DFT results

Compound  System  Functional  Remark  Free-surface segregation energy from a substitutional site in bulk Ir (negative if bound) (solute at its most stable site on either fracture surface) [eV]
S solute at the Σ5(210)[001] STGB in fcc Ir  A = 0.83 nm² per solute  r2SCAN  not checked against measurements; the fracture surfaces are metastable  -5.59